According to DFT (PBEsol), anatase TiO2:Hf (1 Hf_Ti per 8 f.u.) ((001) film at +2% biaxial strain, space group P2, the ideal anatase cell's axes a ≤ b) (remark: not checked against measurements; includes local shifts around the defects) has a polar displacement parallel to a averaged over titanium sites of 0.009 Å, an avg. Ti polar shift ∥ b of 0.009 Å and a c component of the average Ti polar displacement of 0.000 Å.

At the vdW-DF2 level, Cr(CO)6 adsorbed on the bare (110) facet of Mo (adsorbed as the whole molecule, 0.89 per square nanometre) (remark: the same calculation in r2SCAN+rVV10 missed its lab check) shows an adsorption energy (negative if bound) of -1.92 eV.

At the optB88-vdW//rev-vdW-DF2 level, CNH2* dissociation to NH2* + C* on C49-TiSi2(021) (Si termination, a < c < b setting) (remark: not checked against measurements) shows an energy of reaction with all species adsorbed separately of -1.64 eV.

At the r2SCAN+rVV10 level, a free-standing (101)-oriented anatase TiO2 film (I41/amd, 4 cation layers thick) ((2×1) surface cell of 39 Å², 1 NH3 adsorbed per side) (remark: not checked against measurements; sensitive to the arrangement of H) shows a cation Bader charge averaged over cation layer 1 (layer 1 at the face with the higher vacuum level) of 2.31 e, a cation Bader charge averaged over cation layer 2 (layer 1 at the face with the higher vacuum level) of 2.35 e, a cation Bader charge averaged over cation layer 3 (layer 1 at the face with the higher vacuum level) of 2.36 e and a cation Bader charge averaged over cation layer 4 (layer 1 at the face with the higher vacuum level) of 2.31 e.

At the HSE06 hybrid DFT level, an O vacancy near the interface of SiO2 on Si(001) (model 2) (3.9 Å into the amorphous SiO2 from interface 1, at a site bonded to 2 Si, Fermi level at the VBM of Si, against O2 molecules) (remark: one site in one model; not checked against measurements) shows a defect formation energy in charge state 0 of 5.34 eV.

At the scalar-relativistic PBE0 level, the Pd–Cs pair (neutral atoms, isolated) (lowest-lying state found, measured from the free-atom dissociation limit) (remark: not checked against measurements) shows a V(r = 0.8 Å) of 698.3 eV, a V(r = 0.9 Å) of 443.8 eV, a V(r = 1 Å) of 279.0 eV, a V(r = 1.1 Å) of 175.0 eV, a V(r = 1.2 Å) of 110.3 eV and a V(r = 1.3 Å) of 69.77 eV.

At the DFT-LDA level, wurtzite Al0.75Sc0.25N alloyed with B at 4.17% of the cation sites (σ = 0, single SQS configuration, Al34Sc12B2N48) (remark: not checked against measurements) shows a lattice constant a of 3.183 Å and a cell parameter c of 4.902 Å.

According to HSE06 on r2SCAN geometries, an O atom (bonded to 2 In and 2 Zn; 3.44 Å from the defect) at an O vacancy (charge +2; the missing O was bonded to 3 In and 1 Zn; nearest metals In at 2.2 Å, In at 2.4 Å, In at 2.8 Å, In at 3.3 Å and Zn at 3.5 Å) in amorphous InGaZnO4 with a low mass density of 5.53 g cm⁻³ (remark: such values missed their lab check; a learned potential made the glass; includes a lasting rearrangement of the glass; the sign means little, as η is near 1) has an oxygen-17 quadrupolar coupling C_Q of -1.16 MHz.

At the r2SCAN+rVV10 level, a 3-atom Ru cluster on TiN(111) terminated by a complete O layer at the positions of the next N layer (lowest total energy among the structures sampled, no cluster-surface reaction) (remark: this method missed its lab check; rests on an intact structure that is metastable against reacting with the surface; its magnetic state differs between methods; an idealized termination) shows an energy required to detach a single atom from the cluster onto the bare surface as an isolated adatom of 1.41 eV.

At the r2SCAN+rVV10//rev-vdW-DF2 level, the reaction SiH3N(CH3)2* → SiH2N(CH3)2* + H* on Si-terminated tetragonal WSi2(112) (remark: not checked against measurements) shows an energy of reaction with all species adsorbed separately of -1.20 eV.

At the rev-vdW-DF2 level, the formation of gas-phase PbBr2 from crystalline PbBr2 (chain structure, space group Pnma, 4 formula units per primitive cell) (remark: this method missed its lab check on differences between like compounds) shows a ZPE correction to the sublimation energy of -1.5 kJ mol⁻¹.

At the HISS level, a Si dangling bond (backed by two Si and one O) near the interface of HfSiO4 on Si(001) (0.7 Å into the Si from interface 1, the upper (001) face of Si against HfSiO4) (remark: one site in one model; the same calculation in HSE06 failed its lab check) shows a U_eff (q = 0) of 0.90 eV.

According to DD-RSH-CAM, Ta on Sb's site in rhombohedral Sb2Te3 [R-3m] (remark: a charge may not be stable; a further charge may be stable; this method missed its lab check) has a highest thermodynamically stable charge state of 2 e.

At the r2SCAN+rVV10 level, wurtzite AlN alloyed with Ga at 50% of the cation sites (zero stress, single Al24Ga24N48 SQS, lowest-energy unconstrained switching path found, 48 f.u. reversed) (remark: not checked against measurements) shows a polarization switching barrier of 106.9 meV per formula unit.

According to ωB97M-V/SMD//B3LYP-D4, the aqueous cleavage of the Si-H bond of Si(BH3⁻)(SiH3)(OH)-H (a cluster model of silicon with boron) by OH⁻ (3 added explicit waters, c(etchant) = 1 mol/L, along the associative path) (remark: this method missed its lab check; continuum solvation is poor at so high a charge) has a free energy of activation ΔG_act (25 °C, max. rise from reactants or any prior minimum) of 76.0 kJ mol⁻¹, a base-10 logarithm of the per-bond Eyring rate in s⁻¹ at 25 °C and an etchant concentration of 1 mol L⁻¹ of -0.5 and an Eyring log(k2/M⁻¹ s⁻¹) per bond at 25 °C and infinite dilution of -0.5.

At the ωB97X-D3(BJ) level, gaseous Te(CF3)2⁺ (doublet, cation of: bis(trifluoromethyl)tellurium) shows a distance from the tellurium centre to a ligand carbon atom of 2.229 Å and a θ(C–Te–C) of 93 deg.

At the rev-vdW-DF2 level, interstitial C in the subsurface of Co/Si-terminated CoSi2(110) (energetically most favourable site 2.15–4.3 Å into the slab, at 1.2 C atoms per square nanometre) (remark: metastable, as a structure with a displaced host atom lies lower) shows a height of C relative to the top atomic plane of the clean surface of -2.70 Å, a shortest C–Si distance of 1.80 Å, a shortest C–Co distance of 1.82 Å and a q_Bader(C) of -1.66 e.

According to r2SCAN ΔSCF on HSE06 geometries, an O atom (bonded to 1 Si at 1.66 Å and 2 Hf at 2.06 to 2.32 Å; 2.9 Å from the defect's centre; 0.2 Å into the amorphous SiO2 from the interface) at interstitial O (charge -2; 0.6 Å into the amorphous SiO2 from the interface) in a stack of (100)-oriented orthorhombic HfO2 on amorphous SiO2 (remark: atoms' shifts narrowly missed their lab check; one small model of the interface) has a defect-induced shift in the O 1s binding energy of the same atom of -0.54 eV.

At the rev-vdW-DF2 level, CH3O(ads) → CH3(ads) + O(ads) on the Ni(111) surface shows a C–O distance in the transition state, breaking bond of 1.88 Å, a TS imaginary mode frequency with a frozen slab (absolute value) of 503 cm^-1, a net charge on the adsorbate at the saddle point (Bader partitioning) of -0.62 e and a ZPE difference between transition state and initial state of -0.10 eV.

According to r2SCAN+rVV10, the reaction O-H* + Hf(MeCp)2Me(OMe) → O-Hf(MeCp)2(OMe)* + CH4 (Hf(MeCp)2Me(OMe) = methoxo(methyl)bis(methylcyclopentadienyl)hafnium) at a full inhibitor layer of bis(dimethylamino)dimethylsilane (bound by SiMe2(NMe2)2 + H* → SiC4H12N* + C2H7N; 2.1 per nm²) on a-SiO2 (4.1 OH/nm²) (lateral cell area: 1.45 nm²) (remark: not checked against measurements; one patch of a glass that a learned potential made; the slab has a lower form) has a ΔETS (vs. separated reactants) of 0.60 eV, an activation barrier relative to the adsorbed state of 1.52 eV, an ETS(inhibited) − ETS(uninhibited), each at its best site of 1.33 eV, a reaction energy to the adsorbed products, relative to the separated reactants of -0.26 eV and a reaction energy including product desorption, relative to the separated reactants of -1.00 eV.

According to r2SCAN meta-GGA, a Ga atom (bonded to 4 O at 1.80 to 1.90 Å) in amorphous indium gallium zinc oxide with an atomic ratio of In:Ga:Zn = 5:1:3 (defect-free, melt-quenched sample 1) (remark: such values missed their lab check; a learned potential made the glass; the sign means little, as η is near 1) has a quadrupole interaction constant C_Q of the ⁷¹Ga nucleus of 18.4 MHz and an electric field gradient asymmetry parameter of 0.99.

At the HSE06 hybrid DFT level, a complex of an O-site vacancy and an O-site vacancy in rhombohedral perovskite LaAlO3 (most stable configuration of each charge state) (remark: rough, as the host's stress is far from linear; a doubtful electronic state; not checked against measurements) shows a V_rel (q = +2, EF = VBM) of 0.0 Å3, a relaxation volume ΔV_rel of the +2 charge state, Fermi energy at the conduction band edge of -2.9 Å3, a ∂E^f/∂ε_biax, (001) plane, tensile ε > 0, q = +2, EF = VBM of 27 meV/%, a strain derivative of the defect formation energy for uniaxial stress along [100] (tensile strain positive), charge state +2, EF at the VBM, minimum over defect orientations of -20 meV/% and a strain coefficient of the formation energy (tension positive) for uniaxial loading along [100] with free lateral relaxation, most positive over orientations, charge +2, Fermi level at EV of 38 meV/%.

According to r2SCAN+rVV10, one Kr atom in a-SiBCN (8 at.% H, Si28B24N54C8H10 supercell) (energetically preferred site in one glass model, centered 3.1 Å from the nearest atom of the unperturbed network, closest approach Kr–H at 3.17 Å, guest at rest) (remark: the glass is a bond-switching model; bonds of the glass change; counted from a lower form of the glass) has a q_Bader(Kr) of 0.00 e, a Δr_max of the host atoms of 0.76 Å and an E_strain (glass) of 0.02 eV.

According to ωB97M-V/SMD//B3LYP-D4, the aqueous cleavage of the Hf-O bond of Hf(OH)3-OTi(OH)3 (a cluster model of doped or mixed HfO2) by HF (3 added explicit waters, c(etchant) = 1 mol/L, via initial addition of the new group to the metal) (remark: this method missed its lab check; includes the metal's uptake of water; the metal may hold too few waters; forms with a further bridge, which can be much lower, were left out) has a Gibbs free energy of the product complex relative to the separated reactants at 25 °C of -68.6 kJ mol⁻¹.